Computed values

According to hybrid DFT (HSE06), hexagonal CaSnSr (P-62m) has a calculated bandgap of 0.31 eV.

At the DFT (r2SCAN) level, rhombohedral CrS2Tl (R3m) shows an elastic constant C11 of 115 GPa, an elastic constant C12 of 38.6 GPa, an elastic constant C13 of 37.6 GPa, an elastic constant C33 of 118 GPa, an elastic constant C44 of 24.2 GPa and an elastic constant C14 of -3.0 GPa.